Computed values

Within DFT-r2SCAN, the cubic AlNiPdTi (110) surface in F4̄3m (10.6 Å film) is found to have an average DOS within approximately ±0.2 eV of the Fermi level of 0.707 states/eV per atom.

Within DFT-HSE06, the tetragonal HfSb₂ (101) surface in I4/mcm (6.8 Å film) is found to have an average DOS within approximately ±0.2 eV of the Fermi level of 0.485 states/eV per atom.